{"compound": "SiC7", "space_group": "P-43m", "method": "r2SCAN meta-GGA", "lowest optical phonon frequency at Γ (imaginary shown as negative) [cm^-1]": 543.5}
{"compound": "SrFCl", "space_group": "P63/mmc", "method": "GLLB-SC", "theoretical min. direct gap [eV]": 10.01}
{"compound": "InGa3Se4", "space_group": "P3m1", "method": "PBE+D3(BJ)", "lowest optical phonon frequency at Γ (imaginary shown as negative) [cm^-1]": 20.11}
{"compound": "NaCl-type NaH", "method": "DFT (PBE)", "enthalpy of formation [eV per atom]": -0.19, "expt.": "formation enthalpy = -56.6 kJ/mol (NaCl type, 298 K)"}
{"compound": "Pd2Si", "space_group": "P63/mmc", "method": "DFT (PBEsol)", "density of states within about 0.2 eV of the Fermi energy [states/eV per atom]": 0.459}
{"compound": "cubic ZrO2", "system": "under 2.5 GPa pressure", "method": "DFT (PBEsol)", "hole effective mass (harmonic mean over directions) [m0]": 0.701}
{"compound": "SiGe", "space_group": "P-3m1", "method": "SCAN", "enthalpy of formation [eV per atom]": 0.03}
{"compound": "MnPd2Ni", "space_group": "Pmm2", "system": "sheared by +3.6% between the [100] and [010] axes", "method": "DFT (PBEsol)", "average nearest-neighbor distance ⟨dNN⟩ [angstrom]": 2.561, "shortest Mn–neighbor distance in the first coordination shell [angstrom]": 2.544, "largest Mn–ligand distance in the first coordination shell [angstrom]": 2.865}
{"compound": "Fe4Co3Mn", "space_group": "Im-3m", "method": "r2SCAN+rVV10", "net magnetic moment μ [μB/atom]": 2.41}
{"compound": "PrNi2Si2", "space_group": "I4/mmm", "method": "r2SCAN+rVV10", "density of states within about 0.2 eV of the Fermi energy [states/eV per atom]": 0.731, "spin polarization around the Fermi energy [%]": 4.78, "maximum local spin moment [μ_B]": 2.027}
{"compound": "YNbO4", "space_group": "P-4m2", "system": "under 4 GPa pressure", "method": "DFT (PBE)", "hole effective mass (harmonic mean over directions) [m0]": 1.402}
{"compound": "InGaAl2Se6", "space_group": "R3", "method": "MACE-MPA-0+D3(BJ) (machine-learned potential)", "VRH shear modulus G [GPa]": 22.33, "isotropic Young's modulus in the Voigt–Reuss–Hill (VRH) scheme [GPa]": 60.70, "elastic stiffness coefficient c11 [GPa]": 110.4, "elastic stiffness coefficient c12 [GPa]": 64.07, "elastic stiffness coefficient c13 [GPa]": 46.04, "elastic stiffness coefficient c33 [GPa]": 114.6}